First-principles data

We ran r²SCAN on a Zn atom (bonded to 4 O; to 5 O without the defect; 2.18 Å from the defect) at an O vacancy holding two H (charge +2; as one H on metal and a hydroxyl; the missing O was bonded to 1 In and 3 Zn; nearest metals Zn at 1.7 Å, Zn at 2.2 Å, Zn at 2.2 Å, In at 2.5 Å and Zn at 3.0 Å) in In-Ga-Zn oxide (amorphous, 2:1:3 metal atomic ratio) (remark: such values missed their lab check; a learned potential made the glass) and found that its quadrupole coupling C_Q of ⁶⁷Zn is -18.3 MHz and its field-gradient asymmetry η is 0.64.

We ran RPBE on rescaled r2SCAN geometries on a free-standing 1.88 nm thick (110) film of Nb (Im-3m) (8 atomic layers, 300 K, current along [001]) (remark: not checked against measurements) and found that its ballistic conductance per width is 40.2 G₀/nm, its ballistic conductance per cross-sectional area is 1.65 ×10¹⁵ S/m², its ratio to the bulk's ballistic conductance per area is 0.870 and its ratio to the bulk's conductivity (at the same constant relaxation time) is 0.796.

When the gas-phase ion-pair formation e⁻ + CH2tBu → Me2C=CH2⁺ + CH3⁻ + e⁻ (parent molecule: neopentyl radical) is calculated with B2GP-PLYP-D3(BJ)//ωB97X-D3(BJ) (remark: not checked against measurements), the thermochemical threshold energy at 0 K is 9.81 eV.

When wurtzite Al0.75Sc0.25N with 8.33% La on the cation sublattice ((0001) film at +2% biaxial strain, one quasi-random Al32Sc12La4N48 cell) is calculated with r2SCAN+rVV10, the mean Born effective charge of Al (perpendicular to c) is 2.65 e, the mean Born effective charge of Al (along c) is 2.77 e, the mean Born effective charge of La (perpendicular to c) is 3.79 e, the mean Born effective charge of La (along c) is 3.82 e, the mean Born effective charge of Sc (perpendicular to c) is 3.03 e and the mean Born effective charge of Sc (along c) is 3.40 e.

When gaseous CH3OO (name: methylperoxyl radical) is calculated with binary-encounter-Bethe (BEB) theory on Hartree-Fock orbitals with an ωB97M-V threshold (remark: not checked against measurements), the total electron-impact ionization cross section at 12 eV is 0.0473 Å², the total electron-impact ionization cross section at 15 eV is 0.257 Å², the total electron-impact ionization cross section at 20 eV is 1.05 Å², the total electron-impact ionization cross section at 30 eV is 2.75 Å², the total electron-impact ionization cross section at 50 eV is 4.54 Å² and the total electron-impact ionization cross section at 70 eV is 5.19 Å².

When the dissociative attachment of a free electron to MoO2FCl (gas phase, products MoOFCl⁻ and O) is calculated with PBE0-D3(BJ)//ωB97X-D3(BJ) (remark: not checked against measurements), the thermochemical threshold energy at 0 K is 4.22 eV.

We ran HSE on hydrogen interstitial close to the amorphous SiO2/amorphous InGaZnO4 interface (1.5 Å into the amorphous SiO2 from interface 1, bonded to 1 O at charge +1, bonded to 1 In + 1 Zn at charge -1) (remark: one site in one model; its depth differs with its charge) and found that its net spin moment (charge state -1) is 0.00 μB, its length of the H atom's shortest bond, to Zn (charge state -1) is 1.707 Å and its intrinsic atomic orbital (IAO) charge of the H atom (charge state -1) is -0.37 e.

When the reaction Si-CH3 + H2 → Si-H + CH4 of one molecule with one Si-CH3 bond in organosilicate glass (SiCOH) in porous form (methyl:Si = 2:3, cell formula Si27C18O45H54) (at one 1.84 Å bond picked as typical, with the attacked Si bonded to 3 O and 1 C, and the leaving C to 3 H and 1 Si at angles of 111°, 111° and 111° to the bond) is calculated with PBE0-D3(BJ) on r2SCAN+rVV10 geometries (remark: barely checked against measurements; the glass is a bond-switching model; other bonds change too; probably about 0.2 eV too low, to judge by coupled cluster on molecules), the transition-state energy (relative to the free gas and the empty glass) is 3.03 eV and the activation barrier (from the molecule's lowest state beside the bond) is 3.13 eV.

When dissociative electron capture by gaseous GaCl2I to give GaCl2 + I⁻ is calculated with CCSD(T)//ωB97X-D3(BJ) (remark: not checked against measurements), the thermochemical threshold energy at 0 K is -0.03 eV.

When CH3NHCH on Rh(111) is calculated with RPBE//rev-vdW-DF2 (remark: the same calculation in rev-vdW-DF2 missed its lab check), the formation energy (against CH4(g), NH3(g) and H2(g)) is 2.51 eV.

When the reaction [C4H8S]H* + RuO4 → [C4H8S]ORuO2(OH)* at a full inhibitor layer of butanethiol (bound by BuSH → C4H9S* + ½ H2; 5.7 per nm²) on bare Ru(0001) surface (1.57 nm² cell) is calculated with r2SCAN+rVV10 (remark: not checked against measurements; the adsorbed precursor is ionized, so this holds only at about one per cell), the activation barrier (from the adsorbed state) is 1.36 eV.

We ran PBE0-D3(BJ)//ωB97X-D3(BJ) on the gas-phase electron-impact dissociative ionization Al(OH)3 + e⁻ → OH⁺ + Al(OH)2 + 2e⁻ (remark: not checked against measurements) and found that its thermochemical threshold energy at 0 K is 18.22 eV.